Computed values

crystal; space group; theory; result
strontium chromium nitride SrCrN2; I-42d, tetragonal; r2SCAN; energy by which the lowest altermagnetic ordering is favored over its best non-AM competitor -141.2 meV per magnetic atom
manganese vanadium oxide MnVO4; Cm, monoclinic; r2SCAN+U; energy by which the lowest altermagnetic ordering is favored over its best non-AM competitor -48.7 meV per magnetic atom
gadolinium molybdenum oxide Gd2Mo2O7; I4_1/a, tetragonal; r2SCAN+U; energy by which the lowest altermagnetic ordering is favored over its best non-AM competitor -17.8 meV per magnetic atom
copper beryllium oxide Cu4BeO5; I-4m2, tetragonal; r2SCAN+U; energy by which the lowest altermagnetic ordering is favored over its best non-AM competitor -1.9 meV per magnetic atom
Sc2Tc2O7; Fd-3m; r2SCAN; energy by which the lowest altermagnetic ordering is favored over its best non-AM competitor -5.4 meV per magnetic atom
Mo2OBr2; C2/m, monoclinic; r2SCAN+U+rVV10; energy by which the lowest altermagnetic ordering is favored over its best non-AM competitor -1.0 meV per magnetic atom
Cu4O2(SeO4)F2; C2; r2SCAN+U; "energy by which the lowest altermagnetic ordering is favored over its best non-AM competitor 1.4 meV per magnetic atom; average altermagnetic spin splitting 0.112 eV; maximum altermagnetic splitting ΔE_max 0.41 eV"
copper scandium oxide Cu3ScO6; Cmmm, orthorhombic; r2SCAN+U; energy by which the lowest altermagnetic ordering is favored over its best non-AM competitor -11.6 meV per magnetic atom